At the DFT-LDA level, a (10-10) slab of hexagonal TaN (space group P63/mmc, no. 194) (5.1 Å thick layer) (remark: doubtful: it includes the strain energy of another functional's geometry) shows a surface energy per unit area of 2.53 J/m2.
At the HSE06 hybrid DFT level, a (11-20) slab of rhombohedral ordered Mg0.5Cd0.5Te (space group R3m, no. 160) (6.9 Å thick layer) shows an IP of 5.96 eV.
At the PW91 level, a neutral B interstitial defect in hexagonal Li11Mg (space group P-6m2, no. 187) (in the lithium-rich limit, using a cell of 48 atoms) (remark: doubtful: it includes the strain energy of another functional's geometry) shows a defect formation energy of 1.47 eV.
At the DFT (PBEsol) level, a (11-20) slab of rhombohedral InGa2Al2P5 (space group R3m, no. 160) (7.8 Å thick layer) shows a theoretical band gap of 1.25 eV.
According to r2SCAN meta-GGA, Hf substituting for Ta (site 2 of 2) in TiTa3C4 (space group Pmmm) (1 in 12) has a N(E) within ~0.4 eV of EF of 0.281 states/eV per atom.
At the DFT (PBEsol) level, a nanosheet of ordered SnS0.5Se0.5 shows a lattice constant a of 4.127 angstrom, a unit-cell edge length b of 4.210 angstrom, an average nearest-neighbor distance of 2.615 angstrom, an out-of-plane distance between the outermost atoms of 2.787 angstrom and an average distance from Sn to its 3 nearest neighbors of 2.753 angstrom.
At the DFT-LDA level, a (010) slab of monoclinic ScInS3 (space group Cm, no. 8) (5.7 Å thick layer) (remark: doubtful: it includes the strain energy of another functional's geometry) shows a surface energy per unit area of 0.69 J/m2.
According to r2SCAN meta-GGA, a neutral N vacancy in rock-salt ScN (space group Fm-3m) (32-atom cell) has a mean outward relaxation of the nearest neighbours around the defect of 0.073 angstrom and a maximum displacement of a host atom from its unrelaxed position of 0.073 angstrom.
According to DFT (PBE), substitutional Cu on the Mn site in cubic perovskite KMnF3 (space group Pm-3m, no. 221) (dopant: Cu, 25%) (remark: not the ground state) has a lattice constant a of 4.213 angstrom, an average distance from the dopant site to its 6 nearest neighbors of 2.165 angstrom and a relative change in volume per atom of -3.577 %.
At the DFT-LDA level, the (001) surface of MgCuO2 (space group I41/amd) (4.5 Å film) shows a surface energy per unit area of 0.64 J/m2.
According to r2SCAN meta-GGA, substitutional In on the Si site (site 3 of 3) in orthorhombic Sn2Si3CGe4 (space group Imm2, no. 44) (1-in-9 replacement) has a N(E) within ~0.4 eV of EF of 0.152 states/eV per atom.
According to DFT (PBE), a (010) slab of monoclinic LiAg3Br4 (space group C2/m, no. 12) (6.1 Å thick layer) has an IP of 5.54 eV.